Calculated properties

Ca2N2S (C2/c), at 8 GPa by MS-PBEl → electronic DOS in a window of about ±0.2 eV centered on the Fermi energy 0.544 states/eV per atom